1. Ti$_{2}$Ru$_{3}$RhAl$_{2}$ in Pmm2, No. 25, iron incorporated on the ruthenium sublattice (next to 2 Al, 2 Rh, 4 Ru and 6 Ti), 1 in 12: HSE06 hybrid DFT substitution energy 2.1 eV
2. Hg3SeTe2 in Imm2, Au substituting for Hg (next to 2 Se and 2 Te), 1 in 15: vdW-DF (remark: doubtful: it includes the strain energy of another functional's geometry) substitution energy 1.4 eV
3. Mg$_{2}$PdAu$_{4}$Zn in P4/mmm, No. 123, mercury incorporated on the gold sublattice, 1 in 16: PET-OMAD-S (machine-learned potential) (remark: doubtful: it relaxed to a cell whose proportions differ from the given one's by over 8%) substitution energy 0.4 eV
4. GeSi$_{8}$C in R3m, No. 160, lead incorporated on the silicon sublattice (site 1 of 8), 1 in 32: DFT (PBEsol) substitution energy 1.8 eV
5. Ba2Ta2O7 in Cmcm, K substituting for Ba (12-fold site), 1 in 8: DFT (PBEsol) substitution energy 4.5 eV
6. CaAu$_{2}$AgZn$_{2}$ in P-3m1, No. 164, lithium incorporated on the zinc sublattice, 1 in 12: DFT (PBEsol) substitution energy -0.2 eV
7. AuIn$_{2}$ in Fm-3m, No. 225, rhodium incorporated on the indium sublattice, 1 in 16: HSE06 hybrid DFT (remark: doubtful: it includes the strain energy of another functional's geometry) substitution energy 1.2 eV
8. SrLaNiO$_{4}$ in I4mm, No. 107, cobalt incorporated on the nickel sublattice, 1 in 5: DFT (PBEsol) (remark: doubtful) substitution energy -0.2 eV